DFT results

- gaseous SnI3⁻, singlet, anion of: tin triiodide: ωB97X-D3(BJ) center–ligand internuclear distance R(Sn–I) 2.782 Å, angle subtended at Sn by two I atoms 97 deg